First-principles data

4H-SiC with SiO2 films on its polar faces, C atom (bonded to 1 C at 1.37 Å and 2 Si at 1.78 Å; bonded to the added C; 5.9 Å into the 4H-SiC from the interface at the Si face (0001) of 4H-SiC) at interstitial C (charge 0; spin moment 2 μB; 6.8 Å into the 4H-SiC from the interface at the Si face (0001) of 4H-SiC) in a stack by r2SCAN ΔSCF on HSE06 geometries (remark: atoms' shifts narrowly missed their lab check; one small model of the interface; the mean of any spin-split line) => C 1s binding energy shift with respect to the average in the interior of defect-free 4H-SiC -0.33 eV
buckled-dimer Si0.5Ge0.5(100)p(2×2) surface without adsorbates, C atom (bonded to H and 2 C; one of 3 alike) of intact adsorbed pyridine, at a coverage of 0.82/nm² by PBEsol ΔSCF on r2SCAN+rVV10 geometries (remark: not checked against measurements; one random arrangement of the alloy; less sure, as electrons probably drifted into a level that the hole pulls down) => C 1s core-level shift with respect to C with H and 2 C neighbors in free pyridine, mean over 3 such atoms -0.56 eV
HfO2(001) (monoclinic, clean surface), C atom (in C3H7O; bonded to H, O and 2 C) of reacted iPrOH (split into C3H7O (on Hf) and H (on O)), at a coverage of 0.95/nm² by HSE06 ΔSCF on r2SCAN+rVV10 geometries (remark: not checked against measurements; the surface is metastable, as it has a lower form; other products may be lower) => C 1s CLS vs. gaseous iPrOH (C bonded to H, O and 2 C) -0.46 eV
clean Ru(0001), C atom (in C14H18Ru; bonded to 3 C and Ru) of reacted Ru(EtCp)2 (rearranged), at a coverage of 0.99/nm² by PBEsol ΔSCF on r2SCAN+rVV10 geometries (remark: not checked against measurements; other products may be lower; a charge-transfer final state, so the main line may lie higher) => core-level C 1s binding-energy shift (relative to C bonded to 3 C and Ru in gaseous Ru(EtCp)2, after adding the adsorbate-free surface's work function) -0.17 eV
clean Pt(111), C atom (bonded to 2 H, O and C) of intact adsorbed EtOH, at a coverage of 0.94/nm² by r2SCAN ΔSCF on r2SCAN+rVV10 geometries (remark: not checked against measurements) => core-level C 1s binding-energy shift (relative to C bonded to 2 H, O and C in gaseous EtOH, after adding the adsorbate-free surface's work function) -0.82 eV, initial-state part of the C 1s shift (relative to C bonded to 2 H, O and C in gaseous EtOH, after adding the adsorbate-free surface's work function) 1.57 eV, final-state (screening) part of the C 1s shift (relative to C bonded to 2 H, O and C in gaseous EtOH, after adding the adsorbate-free surface's work function) -2.39 eV
hydroxylated alpha-phase Al2O3 (0001) with 15.3 × 10¹⁴ bridging OH groups per cm², C atom (in C5HF6O2, which has no bond to the surface; bonded to O and 2 C; one of 2 alike) of reacted hexafluoroacetylacetone (enol) (split into C5HF6O2 (with no bond to the surface) and H (on O)), at a coverage of 0.73/nm² by PBEsol ΔSCF on r2SCAN+rVV10 geometries (remark: not checked against measurements; other products may be lower; less sure, as electrons probably drifted into a level that the hole pulls down) => core-level C 1s binding-energy shift (relative to C bonded to O and 2 C in gaseous Hhfac, a mean over 2 such atoms) -2.79 eV
bare C54-TiSi2(001), C atom (bonded to 3 H and C; one of 2 alike) of intact adsorbed iPrOH, coverage 0.64 per nm² by RPBE ΔSCF on r2SCAN+rVV10 geometries (remark: not checked against measurements; the thin slab distorts; the surface is metastable, as it has a lower form; the hole is probably overscreened in this small cell) => core-level C 1s binding-energy shift (relative to C bonded to 3 H and C in gaseous iPrOH, a mean over 2 such atoms, after adding the adsorbate-free surface's work function) -0.83 eV
α-cristobalite SiO2(101) with 4.9 Q³ silanols/nm², C atom (in C4H11N2Sb; bonded to 2 H and N) of the adsorbed product of the step O-Sb(NMe2)2* + H → O-Sb(NMe2)(NMeCH2)* + H2 (earlier: Sb(NMe2)3 binds at O-H and loses NMe2 as HNMe2), at a coverage of 0.61/nm² by r2SCAN ΔSCF on r2SCAN+rVV10 geometries (remark: not checked against measurements; the product may have lower forms; less sure, as electrons probably drifted into a level that the hole pulls down; about the mean of a spin-split line) => core-level C 1s binding-energy shift (relative to C bonded to 3 H and N in gaseous Sb(NMe2)3) -0.72 eV, final-state (screening) part of the C 1s shift (relative to C bonded to 3 H and N in gaseous Sb(NMe2)3) -1.40 eV
4H-silicon carbide [P6_3mc, No. 186], Be–O complex (Be_Si–O_i), 4H polytype, charge 0, on the Si site with 4 C at 1.89 to 1.90 Å, atom: C with 1 O at 1.58 Å and 3 Si at 1.86 to 2.00 Å, 1.6 Å from the defect by HSE06 ΔSCF on r2SCAN geometries (remark: such values missed their lab check) => C 1s core-level shift relative to the same site in the perfect crystal 2.03 eV, C 1s core-level binding energy shift relative to the average over C sites in the perfect crystal 2.06 eV
bare Ge(100) p(2×2) surface with tilted dimers, C atom (in C4H10Al; bonded to 3 H and C; one of 2 alike) of reacted AlEt3 (split into C4H10Al (on Ge) and C2H5 (on Ge)), at a coverage of 0.78/nm² by r2SCAN ΔSCF on r2SCAN+rVV10 geometries (remark: not checked against measurements; other products may be lower) => C 1s binding energy shift relative to C bonded to 3 H and C in gas-phase AlEt3 -1.00 eV, initial-state part of the C 1s binding-energy shift relative to C bonded to 3 H and C in gas-phase AlEt3 0.70 eV, ΔE_FS(C 1s) relative to C bonded to 3 H and C in gaseous Al(C2H5)3 -1.70 eV
hydroxylated anatase TiO2(001), with 4.7 terminal OH per nm², C atom (in C4H13N2OTi; bonded to 3 H and N; one of 4 alike) of the adsorbed product of the step O-Ti(NMe2)3* + H2O → O-Ti(NMe2)2(OH)* + HNMe2 (earlier: Ti(NMe2)4 binds at O-H and loses NMe2 as HNMe2), coverage 0.78 per nm² by PBEsol ΔSCF on r2SCAN+rVV10 geometries (remark: not checked against measurements; the real surface's full reconstruction is left out; the product may have lower forms) => shift of the C 1s binding energy relative to C bonded to 3 H and N in gaseous Ti(NMe2)4, mean over 8 alike atoms -0.01 eV
hydroxylated hexagonal La2O3(0001), with 10.0 OH per nm², C atom (in C2H3O2; bonded to 2 O and C) of reacted acetic acid (split into C2H3O2 (on La) and H (on O)), coverage 0.83 per nm² by HSE06 ΔSCF on r2SCAN+rVV10 geometries (remark: not checked against measurements; one of several forms of this termination; the surface is metastable, as it has a lower form; other products may be lower; a little less sure, as it converged slowly) => ΔBE(C 1s) vs. C bonded to 2 O and C in AcOH(g) -2.84 eV